{"compound": "(101) surface of α-cristobalite SiO2 with 4.9 Q³ silanols/nm²", "system": "band of the torsion of CH3 bonded to N (mixed with the skeletal bend at Hf bonded to three N and two O; skeletal bend at N bonded to two C and Hf; one mode per cell) at the reacting site after the step O-H* + HfCp(NMe2)3 → O-Hf(NMe2)3* + CpH, 1.6 nm² surface cell", "method": "rev-vdW-DF2", "remark": "such values missed their lab check in r2SCAN+rVV10; the product may have lower forms; less sure, as it couples to atoms that were held", "harmonic wavenumber [cm-1]": 287}